DFT results

When a free-standing 0.45 nm thick (110) film of MoSi2 (I4/mmm) (2 atomic layers) is calculated with RPBE on rescaled r2SCAN geometries (remark: this method missed its lab check on elements' work functions), the work function is 4.04 eV.
We ran r2SCAN on an O atom (bonded to 3 In and 1 Zn; 2.77 Å from the defect) (the 2nd highest in coupling of 3 such) at interstitial H (charge -1; as H on metal; nearest metals In at 2.0 Å, In at 2.0 Å, Zn at 2.4 Å, Zn at 2.8 Å and In at 3.6 Å) in amorphous indium gallium zinc oxide with an atomic ratio of In:Ga:Zn = 5:1:3 (remark: such values missed their lab check; a learned potential made the glass; usually not the lowest form at this charge) and found that its quadrupole coupling C_Q of ¹⁷O is 2.49 MHz and its field-gradient asymmetry η is 0.72.
When RuCp2 adsorbed on amorphous HfO2 with 6.7 F per nm² (coverage 0.84 per nm², intact) is calculated with r2SCAN+rVV10 (remark: one small patch, and a learned potential made the glass; the surface is metastable, as it has a lower form), the shortest bond from adsorbate Ru to surface Hf is 3.57 Å and the largest change in Ru-C bond length on adsorption is 0.033 Å.
When the band of the Si-N stretch of NH bonded to Hf and Si (mixed with the motion of the slab's own bonds; one mode per cell) at the reacting site after the step N-H* + HfCl4 → N-HfCl3* + HCl on α-cristobalite SiO2(101) with 4.9 NH2 per nm² (1.6 nm² cell) is calculated with PBEsol (remark: one of several forms of this termination; the product may have lower forms), the mean length of the stretching bonds is 1.700 Å.
When gaseous RuCl3(OH) (name: trichloro(hydroxo)ruthenium) is calculated with binary-encounter-Bethe (BEB) theory on Hartree-Fock orbitals with an ωB97M-V threshold (remark: not checked against measurements; Hartree-Fock's electronic state may differ from DFT's), the total electron-impact ionization cross section at 70 eV is 14.5 Å², the total electron-impact ionization cross section at 100 eV is 14.3 Å², the total electron-impact ionization cross section at 200 eV is 11.6 Å², the total electron-impact ionization cross section at 500 eV is 6.95 Å² and the total electron-impact ionization cross section at 1000 eV is 4.24 Å².
When Be_i migration in wurtzite ZnO (path: the lowest for long-range travel within one plane, charge +2) is calculated with r2SCAN (remark: not checked against measurements), the migration barrier at a hydrostatic volume change of -1.5% is 0.693 eV, the migration barrier at a hydrostatic volume change of +1.5% is 0.771 eV, the migration barrier at -2% biaxial strain in the (001) plane is 0.768 eV, the migration barrier at +2% biaxial strain in the (001) plane is 0.725 eV, the migration barrier at -1% strain under uniaxial stress along [100] in the most favourable orientation is 0.725 eV and the migration barrier at +1% strain under uniaxial stress along [100] in the most favourable orientation is 0.708 eV.
We ran r2SCAN on N on O's site in amorphous In-Zn oxide (In:Zn = 1:1) (remark: a learned potential made the glass; not checked against measurements, and a related check on crystals missed) and found that its standard deviation over sites of the reaction energy of filling the O vacancy (from ½N2, charge 0 when empty and -1 when filled, Fermi level at the conduction band minimum) is 0.32 eV and its standard deviation over sites of the reaction energy of filling the O vacancy (from ½N2, charge +2 when empty and -1 when filled, Fermi level at the conduction band minimum) is 0.53 eV.
We ran r2SCAN on an H on metal at an O vacancy holding two H (charge +2) in amorphous InGaZnO4 (cooled at 270 K/ps) (remark: such values missed their lab check, which had only other elements; a learned potential made the glass; some sites include a lasting rearrangement of the glass) and found that its size of the quadrupole coupling C_Q of ²H (mean over 8 sites) is 0.071 MHz, its size of the quadrupole coupling C_Q of ²H (lowest of 8 sites) is 0.053 MHz, its size of the quadrupole coupling C_Q of ²H (highest of 8 sites) is 0.086 MHz and its scatter (1σ) of the size of the quadrupole coupling C_Q of ²H (over 8 sites) is 0.011 MHz.
When missing O atom near the interface of amorphous Al2O3 with amorphous InGaZn4O7 (0.2 Å into the amorphous InGaZn4O7 from interface 2, total charge 0, reaction: the O vacancy + H2 → 2 H on its cations) is calculated with r2SCAN (remark: one path at one site in one model; only H's modes are counted; not checked against measurements), the zero-point correction to the forward barrier (with hydrogen) is -0.085 eV, the zero-point correction to the forward barrier (with deuterium) is -0.060 eV, the zero-point correction to the reverse barrier (with hydrogen) is -0.054 eV, the zero-point correction to the reverse barrier (with deuterium) is -0.038 eV, the zero-point correction to the reaction energy (with hydrogen) is -0.031 eV and the zero-point correction to the reaction energy (with deuterium) is -0.022 eV.
When Ti-doped monoclinic ZrO2 (P21/c) with 6.25% of cation sites substituted (in-plane cell vectors of the polar phase's (001) plane scaled by +2% biaxial strain, own orientation of lowest energy, one special quasi-random Zr30Ti2O64 cell) is calculated with PBEsol (remark: not checked against measurements), the shortest edge of the pseudocubic cell is 5.126 Å, the middle edge of the pseudocubic cell is 5.131 Å and the longest edge of the pseudocubic cell is 5.354 Å.
We ran HSE06 on interstitial Fe in diamond cubic Si (Fd-3m) (in its lowest form at each charge) and found that its change in formation energy at a hydrostatic volume change of -1.5% (charge +1, Fermi level at the valence band top) is 52 meV, its change in formation energy at a hydrostatic volume change of +1.5% (charge +1, Fermi level at the valence band top) is -50 meV, its change in formation energy at -2% biaxial strain in the (001) plane in the most favourable orientation (charge +1, Fermi level at the valence band top) is 182 meV, its change in formation energy at +2% biaxial strain in the (001) plane in the most favourable orientation (charge +1, Fermi level at the valence band top) is 82 meV, its change in formation energy at -1% strain under uniaxial stress along [110] in the most favourable orientation (charge +1, Fermi level at the valence band top) is 90 meV and its change in formation energy at +1% strain under uniaxial stress along [110] in the most favourable orientation (charge +1, Fermi level at the valence band top) is 15 meV.
When InAs (F-43m) with Ge on 3.7% of the In sites (6.6×10²⁰ cm⁻³) (periodic array of neutral dopants, at the undoped r2SCAN+rVV10 lattice) is calculated with r2SCAN (remark: the same calculation in HSE06 missed its lab check), the change from spin-orbit coupling in the optical effective mass (undoped host with as many electrons in rigid bands) is 0.0 %.
We ran rev-vdW-DF2//r2SCAN+rVV10 on the reaction Ru(tmm)(CO)3 → Ru(tmm)(CO)3* (between the inhibitors; Ru(tmm)(CO)3 = tricarbonyl(trimethylenemethane)ruthenium) at a full inhibitor layer of 1,2,4-triazole (bound by triazole → C2H3N3*; 3.8 per nm²), less one molecule per cell, on bare Ru(0001) slab (1.57 nm² surface unit cell) (remark: not checked against measurements; the inhibitors move aside, over an unknown barrier) and found that its reaction energy (from the separated reactants to the adsorbed products) is -2.30 eV.
We ran a collision-limit estimate on ωB97M-V//PBE0-D3(BJ) on the gas-phase reaction Ga(SiMe3)Cl2 → GaCl2 + SiMe3 (remark: not checked against measurements) and found that its log10 of an upper bound on the high-pressure rate constant in s⁻¹ (200 °C) is -15.8, its log10 of an upper bound on the high-pressure rate constant in s⁻¹ (300 °C) is -9.8 and its log10 of an upper bound on the high-pressure rate constant in s⁻¹ (400 °C) is -5.6.
When interstitial B in GeAsSe (Pnna) is calculated with DD-RSH-CAM (remark: the guest may have taken a host atom's site), the distance from the B atom to its nearest neighbour, Se (charge +1) is 2.05 Å.
We ran PBEsol on Ru on Co's site next to a vacancy of Co in hcp Co (P63/mmc) (in the lowest form on its migration path) (remark: a rival form or path lies close; the same calculation in RPBE missed its lab check) and found that its relaxation volume is -0.6 Å³.
When an In atom (bonded to 7 O; 3.95 Å from the defect) at an O vacancy holding one H (charge -1; as H on metal; the missing O was bonded to 3 In; nearest metals In at 1.9 Å, In at 2.2 Å, In at 2.4 Å, In at 2.5 Å and Ga at 3.6 Å) in amorphous In-Ga-Zn oxide (In:Ga:Zn = 5:1:6) is calculated with r2SCAN (remark: not checked against measurements; a learned potential made the glass; it may ionize in a larger cell; metals trap two of the electrons, and in HSE06 such forms are almost never as stable as charge +1; includes a lasting rearrangement of the glass; without the cell's charged background, about 0.2 eV higher per unit of positive charge; with the core hole its sign may differ), the initial-state In 1s binding-energy shift (relative to its element's mean in the defect-free film) is 0.24 eV and the initial-state In 1s binding-energy shift (relative to the same atom without the defect) is 0.04 eV.
We ran RPBE//r2SCAN+rVV10 on the reaction B(CH3)3(g) → B(CH3)2* + CH3* (dissociative adsorption) at two neighbouring atoms of a step's edge (bare Si and bare Si) on otherwise H-terminated 4H-SiC(000-1) with bilayer steps (surface cell area 2.62 nm²) (remark: r2SCAN+rVV10 missed its lab check on barriers; a spin crossing wasn't calculated; a structure isn't fully relaxed; its electronic state is in doubt) and found that its transition-state energy (relative to the separated reactants) is 0.30 eV.
We ran B3LYP-D4/C-PCM on the first intermediate in the aqueous cleavage of the Si-O bond of Si(OH)2-O in the ring Si(OH)2O(SiH2O)2 (a cluster model of strained SiO2) by acid hydrolysis with H3O⁺ (3 further explicit waters, etchant at 1 mol/L, associative path; at this point: adduct) and found that its Si-O distance (bond to the leaving group) is 1.653 Å.
We ran r2SCAN ΔSCF on a Ga atom (neighbours O at 1.88, 1.94, 1.97 and 1.98 Å; H at 1.68 Å; nearest metal Ga at 2.81 Å; 1.68 Å from the defect) at interstitial H (charge -1; as H on metal; nearest metals Ga at 1.7 Å, Ga at 2.0 Å, Ga at 2.5 Å, Zn at 2.9 Å and Ga at 3.1 Å) in amorphous Ga-Zn-O with Ga:Zn = 5:1 (remark: not checked against measurements; a learned potential made the glass; usually not the lowest form at this charge; without the cell's charged background, about 0.2 eV higher per unit of positive charge) and found that its core-level Ga 2p binding-energy shift (relative to its element's mean in the defect-free film) is -0.30 eV.
When the net ALD reaction TiCl4(g) + 4 SiH3N(CH3)2(g) → TiSi2(s) + 8 H2(g) + 2 SiCl2(g) + 4 CH3NCH2(g) is calculated with r2SCAN+rVV10//rev-vdW-DF2 (remark: this method missed its lab check, putting depositions too far uphill), the electronic reaction energy is 9.73 eV, the reaction free energy with each gas at 1 bar (200 °C) is 3.26 eV, the reaction free energy with each gas at 1 bar (300 °C) is 2.12 eV and the reaction free energy with each gas at 1 bar (400 °C) is 0.98 eV.
When the intermediate in the aqueous cleavage of the Si-C bond of Si(CH2SiH3)2(OH)-CH2SiH3 (a cluster model of SiC or SiCO) by OH⁻ (3 further explicit waters, etchant at 1 mol/L, associative path; at this point: adduct) is calculated with ωB97M-V/SMD//B3LYP-D4, the Si-C Wiberg bond order (bond to the leaving group) is 0.77, the intrinsic atomic orbital charge on the central Si is 1.50 e and the intrinsic atomic orbital charge on the leaving C is -1.06 e.
We ran harmonic transition-state theory on rev-vdW-DF2 on the dissociation of adsorbed Ti(NH3)F3 into adsorbed Ti(NH2)F3 and H on the N/Ti-terminated TiN(100) surface (remark: this method missed its lab check on barriers) and found that its log10 of the forward rate constant in s⁻¹ (200 °C) is 7.5, its log10 of the forward rate constant in s⁻¹ (300 °C) is 8.2, its log10 of the forward rate constant in s⁻¹ (400 °C) is 8.7 and its log10 of the backward rate constant in s⁻¹ (300 °C, per site at unit coverages) is 2.3.
When Sr-doped polar orthorhombic ZrO2 (Pca2₁) with Sr on 3.12% of cation sites and charge-compensating vacancies on 1.56% of O sites ((001) film, in-plane biaxial strain -3%, a single quasi-random Zr31SrO63 configuration) is calculated with r2SCAN+rVV10, the mean Born effective charge of Sr is 2.69 e, the mean Born effective charge of Zr is 5.35 e and the mean Born effective charge of O is -2.68 e.
When the gas-phase adduct of NiCl2 with SiH4 preceding the silylation step that forms Ni(SiH3)Cl and HCl (in the S = 1 spin state) is calculated with ωB97X-D3(BJ), the Ni-Cl distance (bond that the reaction breaks) is 2.11 Å, the Ni-Cl Mayer bond order (bond that the reaction breaks) is 1.04, the H-Si distance (bond that the reaction breaks) is 1.53 Å, the H-Si Mayer bond order (bond that the reaction breaks) is 0.68, the Ni-Si distance (bond that the reaction forms) is 2.74 Å and the Ni-Si Mayer bond order (bond that the reaction forms) is 0.24.
When the gas-phase reaction HfEt → Hf + Et is calculated with a collision-limit estimate on ωB97M(2)//PBE0-D3(BJ) (remark: not checked against measurements; spin-orbit coupling is treated only roughly), the log10 of an upper bound on the high-pressure rate constant in s⁻¹ (200 °C) is -9.4, the log10 of an upper bound on the high-pressure rate constant in s⁻¹ (300 °C) is -4.9 and the log10 of an upper bound on the high-pressure rate constant in s⁻¹ (400 °C) is -1.8.
We ran transition-state theory with Eckart tunneling on r2SCAN-D4//ωB97X-D3(BJ) on CuCl + SiH2I2 → CuI + SiH2ClI (gas-phase ligand exchange) (remark: not checked against measurements; overstated, as the saddle lies below the reactants) and found that its log10 of the rate constant in cm³ molecule⁻¹ s⁻¹ (100 °C, high-pressure limit) is -9.6, its log10 of the rate constant in cm³ molecule⁻¹ s⁻¹ (200 °C, high-pressure limit) is -9.5, its log10 of the rate constant in cm³ molecule⁻¹ s⁻¹ (300 °C, high-pressure limit) is -9.5 and its log10 of the rate constant in cm³ molecule⁻¹ s⁻¹ (400 °C, high-pressure limit) is -9.5.
When a single Ru adatom on W(110) with Ge in a quarter of its top layer is calculated with r2SCAN+rVV10 (remark: the added element's arrangement is assumed), the distance to the nearest W atom (at the easiest hop's saddle) is 2.25 Å, the height above the clean surface's outermost atom (at the easiest hop's saddle) is 1.43 Å, the Bader charge (at the easiest hop's saddle) is -0.45 e and the magnitude of its Hirshfeld spin moment (at the easiest hop's saddle) is 0.24 μB.
When the band of the rock of CH3 bonded to C (mixed with the C-C stretch of CH2 bonded to C and Si; skeletal bend at Si bonded to C, two Cl and N; the higher in wavenumber of 2 such; one mode per cell) at the reacting site after the step N-H* + Si(nPr)Cl3 → N-Si(nPr)Cl2* + HCl on NH2/NH-terminated β-Si3N4(0001) (6.0 NH2 nm⁻², 6.0 NH nm⁻²) (1.5 nm² supercell) is calculated with rev-vdW-DF2 (remark: such values missed their lab check in r2SCAN+rVV10; the product may have lower forms), the harmonic wavenumber is 1061 cm-1.
We ran r2SCAN on an O atom (bonded to 3 In; 3.05 Å from the defect) at interstitial H (charge +1; as a hydroxyl; nearest metals In at 2.7 Å, In at 2.8 Å, In at 3.1 Å, In at 3.2 Å and In at 3.2 Å) in amorphous In2O3 (remark: such values missed their lab check; a learned potential made the glass; includes a lasting rearrangement of the glass) and found that its quadrupole coupling C_Q of ¹⁷O is 4.44 MHz and its field-gradient asymmetry η is 0.45.
We ran TASK on r2SCAN geometries on the twin lamella with a thickness of 3d (d = interplanar spacing) on (111) in CdSe (F-43m) (both interfaces combined, period 53 Å) (remark: not checked against measurements; a shift away from the gap comes only from the repetition) and found that its calculated band gap narrowing is -0.005 eV, its valence band edge relative to the perfect crystal's is 0.005 eV and its conduction band edge relative to the perfect crystal's is 0.010 eV.
We ran ωB97M-V without VV10//ωB97X-D3(BJ) on gaseous Sn(SiH3)4 (name: tetrakis(silyl)tin) (remark: not checked against measurements) and found that its mean static electronic polarizability is 25.6 Å³.